DFT results

hybrid DFT (HSE06) gives a thin (100)-oriented layer of CaFe₂PSi (thickness of about 8 Å, with substitution of the outermost Ca by Ba) a calculated band gap of 0.0 eV.